Task: estimate the DFT (LDA) result for Sn2Ge2Se2STe (#6).
Answer: harmonic mean of the directional hole effective masses 0.310 mₑ

Q: What does DFT (LDA) give for Si2SeO3 (#5)?
A: The harmonic mean of the directional hole effective masses is 2.311 mₑ.

Q: What does r²SCAN+rVV10 give for Zn3Ga2O6 (#160)?
A: The harmonic mean of the directional hole effective masses is 1.114 mₑ.

Task: estimate the MGGAC result for BaNb2O6 (barium metaniobate) (#12) (remark: doubtful).
Answer: harmonic mean of the directional hole effective masses 1.472 mₑ

Task: estimate the PBEsol+D3 result for BSiPN4 (#146).
Answer: harmonic mean of the directional hole effective masses 1.101 mₑ, G_VRH 79.43 GPa, polycrystalline Young's modulus (Hill) 210.9 GPa, C11 434.0 GPa and C12 111.5 GPa

Task: estimate the DFT-r2SCAN result for Mg3BeSTe3 (#160).
Answer: harmonic mean of the directional hole effective masses 0.570 mₑ

Q: What does DFT-r2SCAN give for YScN2 (#65)?
A: The harmonic mean of the directional hole effective masses is 0.374 mₑ.

Task: estimate the DFT-r2SCAN result for ordered Sn0.25Si0.75O2 (#71).
Answer: harmonic mean of the directional hole effective masses 1.351 mₑ

Task: estimate the DFT-PBEsol result for Cs4Na2Li2Te3Se (#42).
Answer: harmonic mean of the directional hole effective masses 0.817 mₑ, G_VRH 8.52 GPa, polycrystalline Young's modulus (Hill) 21.94 GPa, highest Γ-point phonon frequency of the simulation cell 260.0 cm^-1, mixing energy relative to Cs2NaLiTe2 and Cs2NaLiSe2 in the P-4m2 structure 7.177 meV atom⁻¹ and Hill-averaged Poisson ratio 0.288

Task: estimate the revTPSS result for InGaTeS5 (#1) (remark: doubtful).
Answer: harmonic mean of the directional hole effective masses 1.882 mₑ

Task: estimate the DFT-PBEsol result for Ba2Pb3SnS6 (#5) (remark: doubtful).
Answer: harmonic mean of the directional hole effective masses 0.249 mₑ

Q: What does DFT-PBEsol give for Al6P2AsSb3 (#156) (remark: doubtful: the gap is so narrow that the bands may be inverted)?
A: The harmonic mean of the directional hole effective masses is 0.275 mₑ.

Task: estimate the DFT-PBEsol result for ScGe2NbO6 (#38).
Answer: harmonic mean of the directional hole effective masses 0.807 mₑ, G_VRH 32.27 GPa, polycrystalline Young's modulus (Hill) 87.00 GPa, Hill-averaged Poisson ratio 0.348 and longitudinal sound velocity vl (polycrystalline) 5.419 km s⁻¹

Task: estimate the DFT-PBEsol result for Cs2Sn2Cl5I (#38).
Answer: harmonic mean of the directional hole effective masses 0.122 mₑ

Q: What does PBEsol+D3 give for Li4AgCl5 (#166)?
A: The harmonic mean of the directional hole effective masses is 2.463 mₑ.

Q: What does DFT-PBEsol give for Li3BaSr2P3 (#155)?
A: The harmonic mean of the directional hole effective masses is 0.200 mₑ, the G_VRH is 28.73 GPa, the polycrystalline Young's modulus (Hill) is 70.72 GPa, the highest Γ-point phonon frequency of the simulation cell is 418.8 cm^-1, the mixing energy relative to LiSrP and LiBaP in the P-6m2 structure is 6.369 meV atom⁻¹ and the Hill-averaged Poisson ratio is 0.231.